DFT results

compound; space group; case; method; solution energy of Tl [eV]; ΔH_sol(Tl) at saturation [eV]; ΔV_rel(Tl) [Å^3]
Y₂Ge₅; Pmmn; dilute Tl solute; r²SCAN; 0.52; 0.52; 10.6
YZrRu₂; P4/mmm; dilute Tl solute; r²SCAN; 0.53; 1.35; 12.1